First-principles data

compound; case; functional; remark; result
amorphous Si3N4 with 4.3 NH2 and 4.3 NH per nm²; reaction N-H* + RuCpEt(CO)2 → N-Ru(C5H5)(CO)2* + C2H6 (RuCpEt(CO)2 = dicarbonyl(cyclopentadienyl)(ethyl)ruthenium), 1.16 nm² cell, gas at 10 Pa; transition-state theory on r2SCAN+rVV10; "this method missed its lab check on sticking probabilities; its edge-sharing tetrahedra may be unusually reactive; one patch of a glass that a learned potential made; the slab has a lower form; with estimated vibrations"; "log10 of the first-order pre-exponential factor for reaction of the adsorbed species in s⁻¹ at 250 °C 11.1; log k (base 10, k in s⁻¹) for the surface reaction from the adsorbed state at 250 °C -9.8"
Ru(0001) (clean surface); "reaction HfCp(NMe2)3 → C11H22HfN3* + H* (by C-H scission; HfCp(NMe2)3 = (cyclopentadienyl)tris(dimethylamido)hafnium) at a full inhibitor layer of acetylacetone (enol) (bound by Hacac → C5H7O2* + ½ H2; 2.5 per nm²), less one molecule per cell,, surface cell area 1.57 nm², p = 10 Pa"; transition-state theory on r2SCAN+rVV10; "not checked against measurements; with estimated vibrations"; "log10 of the first-order pre-exponential factor for reaction of the adsorbed species in s⁻¹ at 250 °C 8.4; log k (base 10, k in s⁻¹) for the surface reaction from the adsorbed state at 250 °C 4.2"
amorphous HfO2 with 6.7 OH per nm²; "reaction Hf(NEtMe)4 → HfC12H32N4(H)* (in which the surface's O-H bond parts, with what it took from the surface in brackets; Hf(NEtMe)4 = tetrakis(ethylmethylamido)hafnium) at a full inhibitor layer of bis(dimethylamino)dimethylsilane (bound by SiMe2(NMe2)2 + H* → SiC4H12N* + C2H7N; 1.7 per nm²), less one molecule per cell,, 1.19 nm² cell, gas at 10 Pa"; transition-state theory on r2SCAN+rVV10; "not checked against measurements; crowded by its periodic images; one patch of a glass that a learned potential made; with estimated vibrations"; "log10 of the first-order pre-exponential factor for reaction of the adsorbed species in s⁻¹ at 250 °C 9.4; log k (base 10, k in s⁻¹) for the surface reaction from the adsorbed state at 250 °C 9.4"
bare TiN(100) surface; "reaction Ru(C6H6)(chd) → Ru(chd)* + C6H6* (Ru(C6H6)(chd) = (benzene)(1,3-cyclohexadiene)ruthenium) at a full inhibitor layer of acetic acid (bound by AcOH → C2H3O2* + ½ H2; 5.6 per nm²), surface cell area 1.78 nm², p = 10 Pa"; transition-state theory on r2SCAN+rVV10; "not checked against measurements; from a constrained structure, not a true saddle; with estimated vibrations"; "log10 of the first-order pre-exponential factor for reaction of the adsorbed species in s⁻¹ at 250 °C 13.0; log k (base 10, k in s⁻¹) for the surface reaction from the adsorbed state at 250 °C -47.4"
Si(100)-(2×1) with two H per dimer, one on each dimer atom; reaction Si-H* + HfCl4 → Si-HfCl3* + HCl, surface cell area 1.18 nm², p = 10 Pa; transition-state theory on r2SCAN+rVV10; "this method missed its lab check on sticking probabilities; with estimated vibrations"; "log10 of the first-order pre-exponential factor for reaction of the adsorbed species in s⁻¹ at 250 °C 12.0; log k (base 10, k in s⁻¹) for the surface reaction from the adsorbed state at 250 °C -4.2"
Cl-covered Si0.5Ge0.5(100)-(2×1) in which both atoms of every dimer carry one Cl each; reaction SiH2Cl2 → SiH2Cl* + Cl* (opening one of the surface's Si-Ge bonds), surface cell area 1.22 nm², p = 10 Pa; transition-state theory on r2SCAN+rVV10; "this method missed its lab check on sticking probabilities; a lower path may exist; one random arrangement of the alloy; with estimated vibrations"; "log10 of the first-order pre-exponential factor for reaction of the adsorbed species in s⁻¹ at 250 °C 11.4; log k (base 10, k in s⁻¹) for the surface reaction from the adsorbed state at 250 °C -11.4"
Cu(111) (clean surface); "reaction [C6H4N3]* + Ru(tmm)(CO)3 → [C6H4N3]Ru(tmm)(CO)2* + CO (Ru(tmm)(CO)3 = tricarbonyl(trimethylenemethane)ruthenium) at a full inhibitor layer of benzotriazole (bound by benzotriazole → C6H4N3* + ½ H2; 4.7 per nm²), surface cell area 1.48 nm², p = 10 Pa"; transition-state theory on r2SCAN+rVV10; "not checked against measurements; from a constrained structure, not a true saddle; with estimated vibrations"; "log10 of the first-order pre-exponential factor for reaction of the adsorbed species in s⁻¹ at 250 °C 13.0; log k (base 10, k in s⁻¹) for the surface reaction from the adsorbed state at 250 °C -28.8"
Cu2O(100) with bridging OH at an areal density of 5.6/nm², standing in for copper's native oxide; reaction O-H* + MoOF4 → O-MoF4(OH)*, surface cell area 1.43 nm², p = 10 Pa; transition-state theory on r2SCAN+rVV10; "this method missed its lab check on sticking probabilities; an electron probably moves on adsorption; with estimated vibrations"; "log10 of the first-order pre-exponential factor for reaction of the adsorbed species in s⁻¹ at 250 °C 13.0; log k (base 10, k in s⁻¹) for the surface reaction from the adsorbed state at 250 °C 2.3"
amorphous WO3 with 4.1 OH per nm² (a model of tungsten's native oxide); "reaction O-H* + Hf(NMe2)4 → O-Hf(NMe2)3* + HNMe2 (Hf(NMe2)4 = tetrakis(dimethylamido)hafnium) at a full inhibitor layer of bis(dimethylamino)dimethylsilane (bound by SiMe2(NMe2)2 + 2 H* → SiC4H13N* + C2H7N; 2.0 per nm²), less one molecule per cell,, 1.46 nm² cell, gas at 10 Pa"; transition-state theory on r2SCAN+rVV10; "not checked against measurements; from a constrained structure, not a true saddle; one patch of a glass that a learned potential made; the true top may be higher; with estimated vibrations"; "log10 of the first-order pre-exponential factor for reaction of the adsorbed species in s⁻¹ at 250 °C 9.9; log k (base 10, k in s⁻¹) for the surface reaction from the adsorbed state at 250 °C 1.5"
amorphous SiO2 with 4.1 OH per 100 Å² of surface; "reaction Ru(tmm)(CO)3 → Ru(tmm)(CO)2* + CO (Ru(tmm)(CO)3 = tricarbonyl(trimethylenemethane)ruthenium) at a full inhibitor layer of 1,2,4-triazole (bound by triazole + OH* → C2H2N3* + H2O; 3.4 per nm²), less one molecule per cell,, surface cell area 1.45 nm², p = 10 Pa"; transition-state theory on r2SCAN+rVV10; "not checked against measurements; one patch of a glass that a learned potential made; the slab has a lower form; with estimated vibrations"; "log10 of the first-order pre-exponential factor for reaction of the adsorbed species in s⁻¹ at 250 °C 11.9; log k (base 10, k in s⁻¹) for the surface reaction from the adsorbed state at 250 °C -6.9"
amorphous Al2O3 with 7.2 OH per 100 Å² of surface; "reaction Mo(C6H6)2 → Mo(C6H6)* + C6H6 at a full inhibitor layer of acetylacetone (enol) (bound by Hacac + OH* → C5H7O2* + H2O; 3.6 per nm²), less one molecule per cell,, surface cell area 1.11 nm², p = 10 Pa"; transition-state theory on r2SCAN+rVV10; "not checked against measurements; a lower path may exist; from a constrained structure, not a true saddle; one patch of a glass that a learned potential made; the constraint may raise the top; the slab has a lower form; the true top may be higher; with estimated vibrations"; "log10 of the first-order pre-exponential factor for reaction of the adsorbed species in s⁻¹ at 250 °C 13.5; log k (base 10, k in s⁻¹) for the surface reaction from the adsorbed state at 250 °C -8.8"
(0001)-oriented 4H-SiC whose topmost Si atoms each carry one chemisorbed H; reaction Si-H* + MoO2Cl2 → Si-Cl* + MoHO2Cl, surface cell area 0.98 nm², p = 10 Pa; transition-state theory on r2SCAN+rVV10; "this method missed its lab check on sticking probabilities; on the hexagonally stacked one of this polytype's two terraces; with estimated vibrations"; "log10 of the first-order pre-exponential factor for reaction of the adsorbed species in s⁻¹ at 250 °C 11.6; log k (base 10, k in s⁻¹) for the surface reaction from the adsorbed state at 250 °C -3.7"
W(110) (clean surface); "reaction Hf(NMe2)4 → Hf(NMe2)3* + NMe2* (Hf(NMe2)4 = tetrakis(dimethylamido)hafnium) at a full inhibitor layer of 3-hexyne (bound by hexyne → C6H9* + ½ H2; 3.4 per nm²), less one molecule per cell,, surface cell area 1.48 nm², p = 10 Pa"; transition-state theory on r2SCAN+rVV10; "not checked against measurements; with estimated vibrations"; "log10 of the first-order pre-exponential factor for reaction of the adsorbed species in s⁻¹ at 250 °C 8.2; log k (base 10, k in s⁻¹) for the surface reaction from the adsorbed state at 250 °C -3.9"
amorphous Ta2O5 with 4.7 OH per 100 Å² of surface; reaction MoF6 → MoF5* + F* (with one of the surface's O pulled off it and onto the Mo in the product's settled form), surface cell area 1.27 nm², p = 10 Pa; transition-state theory on r2SCAN+rVV10; "this method missed its lab check on sticking probabilities; includes a surface proton's move; one patch of a glass that a learned potential made; the slab has a lower form; with estimated vibrations"; "log10 of the first-order pre-exponential factor for reaction of the adsorbed species in s⁻¹ at 250 °C 13.1; log k (base 10, k in s⁻¹) for the surface reaction from the adsorbed state at 250 °C 6.8"
Mo(110) (clean surface); "reaction TaCl5 → TaCl4* + Cl* at a full inhibitor layer of butanethiol (bound by BuSH → C4H9S* + ½ H2; 5.9 per nm²), surface cell area 1.54 nm², p = 10 Pa"; transition-state theory on r2SCAN+rVV10; "not checked against measurements; from a constrained structure, not a true saddle; its electronic state is in doubt; the inhibitors move aside, over an unknown barrier; the top may be a constrained point on the way into the layer; with estimated vibrations"; "log10 of the first-order pre-exponential factor for reaction of the adsorbed species in s⁻¹ at 400 °C 12.2; log k (base 10, k in s⁻¹) for the surface reaction from the adsorbed state at 400 °C -11.6"
hydroxylated m-ZrO2(-111) with 4.5 bridging OH/nm²; "reaction O-[C3H9Si]* + Hf(NMe2)4 → O-Hf(NMe2)3* + [C3H9Si]NMe2 (Hf(NMe2)4 = tetrakis(dimethylamido)hafnium) at a full inhibitor layer of (dimethylamino)trimethylsilane (bound by SiMe3(NMe2) + H* → SiC3H9* + C2H7N; 3.0 per nm²), surface cell area 1.33 nm², p = 10 Pa"; transition-state theory on r2SCAN+rVV10; "not checked against measurements; from a constrained structure, not a true saddle; with estimated vibrations"; "log10 of the first-order pre-exponential factor for reaction of the adsorbed species in s⁻¹ at 250 °C 7.1; log k (base 10, k in s⁻¹) for the surface reaction from the adsorbed state at 250 °C -33.0"